Computed values

Formula	Space group	Case	Theory	Result
Zr2Pt2AlSb	I-42d	121Sb Mössbauer spectrum	DFT-r2SCAN	isomer shift against InSb (Sb) 2.04 mm/s; quadrupole coupling (Sb) -0.45 mm/s; field gradient Vzz (Sb) 1.03 ×10²¹ V/m²; field gradient's asymmetry (Sb) 0.00
CaCo2SbN	Cmcm	121Sb Mössbauer spectrum	DFT-r2SCAN	isomer shift against InSb (Sb) 2.23 mm/s; quadrupole coupling (Sb) -3.42 mm/s; field gradient Vzz (Sb) 7.79 ×10²¹ V/m²; field gradient's asymmetry (Sb) 0.35
RbGeSbSe3	P2_1/m	121Sb Mössbauer spectrum	r²SCAN+rVV10	isomer shift against InSb (Sb) -8.31 mm/s; quadrupole coupling (Sb) -0.43 mm/s; field gradient Vzz (Sb) 0.99 ×10²¹ V/m²; field gradient's asymmetry (Sb) 0.78
BaPd2InSb	P4/nmm	121Sb Mössbauer spectrum	r²SCAN+rVV10	isomer shift against InSb (Sb) -0.47 mm/s; quadrupole coupling (Sb) 8.77 mm/s; field gradient Vzz (Sb) -20.0 ×10²¹ V/m²; field gradient's asymmetry (Sb) 0.00
Bi3TiSbO9	P2_1	121Sb Mössbauer spectrum	DFT-r2SCAN	isomer shift against InSb (Sb) 8.01 mm/s; quadrupole coupling (Sb) 3.32 mm/s; field gradient Vzz (Sb) -7.58 ×10²¹ V/m²; field gradient's asymmetry (Sb) 0.37
Nb12In3Sb	Pmmm	121Sb Mössbauer spectrum	DFT-r2SCAN	isomer shift against InSb (Sb) 3.19 mm/s; quadrupole coupling (Sb) -0.23 mm/s; field gradient Vzz (Sb) 0.53 ×10²¹ V/m²; field gradient's asymmetry (Sb) 0.54
Ca2YSbO6	Pc	121Sb Mössbauer spectrum	DFT-r2SCAN	isomer shift against InSb (Sb) 8.26 mm/s; quadrupole coupling (Sb) 1.61 mm/s; field gradient Vzz (Sb) -3.67 ×10²¹ V/m²; field gradient's asymmetry (Sb) 0.50
LaYSb	I4/mmm	121Sb Mössbauer spectrum	r²SCAN+rVV10	isomer shift against InSb (Sb) 1.65 mm/s; quadrupole coupling (Sb) -0.33 mm/s; field gradient Vzz (Sb) 0.76 ×10²¹ V/m²; field gradient's asymmetry (Sb) 0.00
Ba2PrSbO6	Fm-3m	121Sb Mössbauer spectrum	DFT-r2SCAN	isomer shift against InSb (Sb) 8.30 mm/s; quadrupole coupling (Sb) 0.00 mm/s
Sc5Sn2Sb2	Cmce	121Sb Mössbauer spectrum	DFT-r2SCAN	isomer shift against InSb (Sb) 1.41 mm/s; quadrupole coupling (Sb) 1.94 mm/s; field gradient Vzz (Sb) -4.41 ×10²¹ V/m²; field gradient's asymmetry (Sb) 0.51
Rh3Sb2Te2	P21/c	121Sb Mössbauer spectrum	DFT-r2SCAN	isomer shift against InSb (Sb) -0.12 mm/s; quadrupole coupling (Sb) -11.74 mm/s; field gradient Vzz (Sb) 26.8 ×10²¹ V/m²; field gradient's asymmetry (Sb) 0.22
YSbTe	Pnma	121Sb Mössbauer spectrum	r²SCAN+rVV10	isomer shift against InSb (Sb) -1.16 mm/s; quadrupole coupling (Sb) 16.85 mm/s; field gradient Vzz (Sb) -38.4 ×10²¹ V/m²; field gradient's asymmetry (Sb) 0.16
K3ErSb2O6	P-3m1	121Sb Mössbauer spectrum	DFT-r2SCAN	isomer shift against InSb (Sb) 0.66 mm/s; quadrupole coupling (Sb) 13.92 mm/s; field gradient Vzz (Sb) -31.7 ×10²¹ V/m²; field gradient's asymmetry (Sb) 0.00
SrNi2Sb2	I4/mmm	121Sb Mössbauer spectrum	DFT-r2SCAN	isomer shift against InSb (Sb) 1.17 mm/s; quadrupole coupling (Sb) -9.42 mm/s; field gradient Vzz (Sb) 21.5 ×10²¹ V/m²; field gradient's asymmetry (Sb) 0.00
PbAl2Sb2O7	R32	121Sb Mössbauer spectrum	DFT-r2SCAN	isomer shift against InSb (Sb) -1.87 mm/s; quadrupole coupling (Sb) 14.81 mm/s; field gradient Vzz (Sb) -33.8 ×10²¹ V/m²; field gradient's asymmetry (Sb) 0.00
LaIr2SnSb	P4/nmm	121Sb Mössbauer spectrum	DFT-r2SCAN	isomer shift against InSb (Sb) 2.62 mm/s; quadrupole coupling (Sb) 2.80 mm/s; field gradient Vzz (Sb) -6.39 ×10²¹ V/m²; field gradient's asymmetry (Sb) 0.00
AgSbTe	C2/m	121Sb Mössbauer spectrum	r²SCAN+rVV10	isomer shift against InSb (Sb) -3.31 mm/s; quadrupole coupling (Sb) 6.45 mm/s; field gradient Vzz (Sb) 14.7 ×10²¹ V/m²; field gradient's asymmetry (Sb) 0.98
RhSbO4	Imma	121Sb Mössbauer spectrum	DFT-r2SCAN	isomer shift against InSb (Sb) 4.69 mm/s; quadrupole coupling (Sb) 7.36 mm/s; field gradient Vzz (Sb) -16.8 ×10²¹ V/m²; field gradient's asymmetry (Sb) 0.61
Ba2Pd6CuSb	C2/m	121Sb Mössbauer spectrum	DFT-r2SCAN	isomer shift against InSb (Sb) 1.87 mm/s; quadrupole coupling (Sb) 5.59 mm/s; field gradient Vzz (Sb) -12.8 ×10²¹ V/m²; field gradient's asymmetry (Sb) 0.14
K4CuAgSb2	C2/m	121Sb Mössbauer spectrum	r²SCAN+rVV10	isomer shift against InSb (Sb) 1.28 mm/s; quadrupole coupling (Sb) -3.50 mm/s; field gradient Vzz (Sb) 7.97 ×10²¹ V/m²; field gradient's asymmetry (Sb) 0.39
Nb6SnSb	Pm-3	121Sb Mössbauer spectrum	DFT-r2SCAN	isomer shift against InSb (Sb) 3.24 mm/s; quadrupole coupling (Sb) 0.00 mm/s
Li8SbS6	R-3	121Sb Mössbauer spectrum	DFT-r2SCAN	isomer shift against InSb (Sb) -4.07 mm/s; quadrupole coupling (Sb) 0.03 mm/s; field gradient Vzz (Sb) -0.059 ×10²¹ V/m²; field gradient's asymmetry (Sb) 0.36
Zr5BSb3	P6_3/mcm	121Sb Mössbauer spectrum	DFT-r2SCAN	isomer shift against InSb (Sb) 1.81 mm/s; quadrupole coupling (Sb) 5.75 mm/s; field gradient Vzz (Sb) -13.1 ×10²¹ V/m²; field gradient's asymmetry (Sb) 0.74
Sc6Ga5Sb	Cmmm	121Sb Mössbauer spectrum	DFT-r2SCAN	isomer shift against InSb (Sb) 0.78 mm/s; quadrupole coupling (Sb) 6.48 mm/s; field gradient Vzz (Sb) -14.8 ×10²¹ V/m²; field gradient's asymmetry (Sb) 0.24
Hf5NiSb3	P63/mcm	121Sb Mössbauer spectrum	DFT-r2SCAN	isomer shift against InSb (Sb) 2.09 mm/s; quadrupole coupling (Sb) 1.78 mm/s; field gradient Vzz (Sb) -4.07 ×10²¹ V/m²; field gradient's asymmetry (Sb) 0.83
BaPtSbO6	P312	121Sb Mössbauer spectrum	DFT-r2SCAN	isomer shift against InSb (Sb) 6.76 mm/s; quadrupole coupling (Sb) -4.00 mm/s; field gradient Vzz (Sb) 9.13 ×10²¹ V/m²; field gradient's asymmetry (Sb) 0.25
GdNiSb	F-43m	121Sb Mössbauer spectrum	DFT-r2SCAN	isomer shift against InSb (Sb) 1.94 mm/s; quadrupole coupling (Sb) 0.03 mm/s; field gradient Vzz (Sb) -0.069 ×10²¹ V/m²; field gradient's asymmetry (Sb) 0.00
Pt9Sn2Sb	P4/mmm	121Sb Mössbauer spectrum	DFT-r2SCAN	isomer shift against InSb (Sb) 0.89 mm/s; quadrupole coupling (Sb) -0.64 mm/s; field gradient Vzz (Sb) 1.47 ×10²¹ V/m²; field gradient's asymmetry (Sb) 0.00
Y3SbP	Pnma	121Sb Mössbauer spectrum	r²SCAN+rVV10	isomer shift against InSb (Sb) 1.82 mm/s; quadrupole coupling (Sb) 4.06 mm/s; field gradient Vzz (Sb) -9.25 ×10²¹ V/m²; field gradient's asymmetry (Sb) 0.50
Ba2GeSbAs	P2_1/m	121Sb Mössbauer spectrum	r²SCAN+rVV10	isomer shift against InSb (Sb) -0.30 mm/s; quadrupole coupling (Sb) -12.24 mm/s; field gradient Vzz (Sb) 27.9 ×10²¹ V/m²; field gradient's asymmetry (Sb) 0.89
SbOSe	C2	121Sb Mössbauer spectrum	r²SCAN+rVV10	isomer shift against InSb (Sb) -5.07 mm/s; quadrupole coupling (Sb) 13.22 mm/s; field gradient Vzz (Sb) -30.1 ×10²¹ V/m²; field gradient's asymmetry (Sb) 0.15
half-Heusler NbCoSb	F-43m	121Sb Mössbauer spectrum	DFT-r2SCAN	isomer shift against InSb (Sb) 3.15 mm/s; quadrupole coupling (Sb) 0.00 mm/s